First-principles data

## IrNi (Pm3̄m)
HSE12 results
remark: doubtful: a missing or small moment may come from starting with too little spin, or none
C44: 245.7 GPa